First-principles data

According to optB88-vdW, AgAuSnTiTe4 (C2) (remark: doubtful: it includes the strain energy of another functional's geometry) has an energy of mixing ΔE_mix (reference states: Ag2SnTiTe4 and Au2SnTiTe4, both in space group Fmm2) of 0.709 meV per atom. At the DFT (r2SCAN) level, Ac-site Ti (Ti_Ac) in RbNa2AcI6 (R3) (sublattice concentration 1/4) shows a lattice constant a of 8.262 Å, a unit-cell edge length c of 22.62 Å, an average distance from the dopant site to its 6 nearest neighbors of 2.862 Å and a ΔV/V (per-atom volumes) of -2.699 %.